Formula & Symmetry & Case & Theory & Smallest-magnitude principal value of the ¹³C hyperfine tensor [MHz] & ¹³C hyperfine principal value A$_{2}$ (intermediate in magnitude) [MHz] & Principal ¹³C hyperfine coupling constant of largest magnitude [MHz] & Core-polarization correction to the ¹³C Fermi-contact hyperfine coupling [MHz] \\
\hline
4H-SiC & P63mc & Mg on Si's site next to interstitial H, 4H polytype, charge 0, spin 1/2, on the quasi-cubic site of Si, about C1 symmetry, nucleus: C with 4 Si at 1.88 to 1.90 Å, 2.84 Å from the atom with the most spin & HSE06 hybrid DFT & 1.73 & 1.81 & 33.3 & -11.9 \\